Computed values

CaFe2Ge2O8 (space group P-3) by PBE+U → max. atomic spin moment m_s 4.240 μ_B
α-MnS (space group Fm-3m) by PBE (remark: not the ground state) → a-axis length 5.083 Å [observed: a = 5.223 Å (rock salt)]
NaLiS2 (space group P63/mmc), uniaxial strain ∥ [1-100]: +1.6% by PBE → computed band gap E_g 0.93 eV
ScInN2 (space group R-3m) by PBE → lowest q = 0 optical phonon frequency ν_opt (minus sign if imaginary) 97.06 1/cm, mean electronic dielectric constant ε_∞ 9.971, polarization-averaged long-wavelength refractive index 3.158